First-principles data

Within optB88-vdW//rev-vdW-DF2, the reaction 3 MoO2F2(g) + 4 CO(g) → Mo(s) + 2 MoOF3(g) + 4 CO2(g) (remark: this method missed its lab check, putting depositions too far uphill) is found to have an electronic reaction energy of -1.30 eV, a reaction free energy with each gas at 1 bar (200 °C) of -0.25 eV, a reaction free energy with each gas at 1 bar (300 °C) of -0.08 eV and a reaction free energy with each gas at 1 bar (400 °C) of 0.08 eV.